| formula | symmetry | functional | remark | magnetic moment per atom [μB per atom] |
|---|---|---|---|---|
| SiO | R-3 | DFT-r2SCAN | - | 0.00 |
| KLaO6V2 | C2, monoclinic | r2SCAN+U | - | 0.00 |
| CsFeO2 | P42/ncm | r2SCAN+U | - | 0.00 |
| Si2CO2 | P1 | r2SCAN+rVV10 | - | 0.00 |
| titanium sesquioxide | Immm, orthorhombic | DFT-r2SCAN | - | 0.00 |
| CuRu2Sn | Pbcm, orthorhombic | DFT-r2SCAN | - | 0.00 |
| La2NPSe4 | Cmme, orthorhombic | r2SCAN+rVV10 | the magnetic order is undecided | 0.03 |
| AlN6Ta3 | Ia-3, cubic | r2SCAN+rVV10 | - | 0.00 |
| zirconium dioxide | C2/c, monoclinic | DFT-r2SCAN | - | 0.00 |
| Y2Mg2O5 | Pnnm | DFT-r2SCAN | - | 0.00 |
| C2Co3Cr6NiSi2 | Ima2, orthorhombic | DFT-r2SCAN | - | 0.00 |
| La4PZn5 | Cmcm, orthorhombic | DFT-r2SCAN | the magnetic order is undecided | 0.13 |